With mBEEF, we obtain for Sc<sub>Ba</sub> (12-fold site) in Ba<sub>3</sub>SrNb<sub>2</sub>O<sub>9</sub> in P-3m1 (1 of 9 replaced) a theoretical width of the largest electronic gap close to E<sub>F</sub> of 3.025 eV and a theoretical E<sub>gap</sub> (HOMO-LUMO) of 0.000 eV.